Calculated properties

Task: estimate the r2SCAN result for Rb2W3O9(TeO3) (space group P31c) (at 600 K).
Answer: frequency below which phonons contribute 50% of κL 64 1/cm and frequency below which phonons contribute 90% of κL 409 1/cm

Task: estimate the r2SCAN+rVV10 result for Ba2ZnSe3 (space group #62) (T = 600 K).
Answer: frequency below which phonons contribute 50% of κL 37 1/cm and frequency below which phonons contribute 90% of κL 89 1/cm

Task: estimate the r2SCAN result for CuSnF6 (space group #2) (T = 300 K).
Answer: frequency below which phonons contribute 50% of κL 58 1/cm and frequency below which phonons contribute 90% of κL 192 1/cm

Task: estimate the r2SCAN+U result for Li2Ni3AsO8 (space group #148) (T = 600 K).
Answer: frequency below which phonons contribute 50% of κL 90 1/cm and frequency below which phonons contribute 90% of κL 213 1/cm

Q: What does r2SCAN+U give for FeNbO3F (space group #11) (T = 300 K)?
A: The frequency below which phonons contribute 50% of κL is 65 1/cm and the frequency below which phonons contribute 90% of κL is 427 1/cm.

Task: estimate the r2SCAN result for La2BiInO7 (space group #74) (T = 600 K).
Answer: frequency below which phonons contribute 50% of κL 48 1/cm and frequency below which phonons contribute 90% of κL 131 1/cm

Task: estimate the r2SCAN result for ScSbO4 (space group #65) (T = 600 K).
Answer: frequency below which phonons contribute 50% of κL 110 1/cm and frequency below which phonons contribute 90% of κL 318 1/cm

Q: What does r2SCAN+rVV10 give for Hg2SnSe4 (space group #82) (T = 300 K)?
A: The frequency below which phonons contribute 50% of κL is 21 1/cm and the frequency below which phonons contribute 90% of κL is 44 1/cm.

Task: estimate the r2SCAN result for Mg6CdZnO8 (space group #123) (T = 300 K).
Answer: frequency below which phonons contribute 50% of κL 69 1/cm and frequency below which phonons contribute 90% of κL 289 1/cm

Task: estimate the r2SCAN result for Li2EuSiO4 (space group #152) (T = 300 K).
Answer: frequency below which phonons contribute 50% of κL 54 1/cm and frequency below which phonons contribute 90% of κL 197 1/cm

Task: estimate the r2SCAN result for ScGaO3 (space group #148) (T = 300 K).
Answer: frequency below which phonons contribute 50% of κL 83 1/cm and frequency below which phonons contribute 90% of κL 228 1/cm

Task: estimate the r2SCAN result for Ca2Mg(PO4)2·2H2O (space group #2) (T = 300 K).
Answer: frequency below which phonons contribute 50% of κL 87 1/cm and frequency below which phonons contribute 90% of κL 213 1/cm